DFT results

When Si_Zr–V_O in monoclinic ZrO2 in P21/c, #14 (charge -1, spin 1/2, on the O site with 3 Zr at a mean 2.09 Å, about C1 symmetry, nucleus: Zr with 6 O at 2.03 to 2.20 Å, 3.45 Å from the atom with the most spin) is calculated with HSE06, the ⁹¹Zr quadrupole coupling constant C_Q is -67.8 MHz, the η is 0.46, the atomic spin population (Voronoi partitioning) is 0.037 electrons, the l = 0 projected spin population in the atom's PAW sphere is 0.004 electrons, the p-orbital spin population in the atom's PAW sphere is 0.001 electrons and the d-orbital spin population in the atom's PAW sphere is 0.016 electrons.